{"formula": "AlLaO6Y2", "sg": "Cmc21", "xc": "r2SCAN", "energy of mixing from La3AlO6 and Y3AlO6 in the Cmc21 structure [meV/atom]": 9.122}
{"formula": "Al2LaO12Y5", "sg": "Cm", "xc": "r2SCAN", "energy of mixing from La3AlO6 and Y3AlO6 in the Cmc21 structure [meV/atom]": 11.02}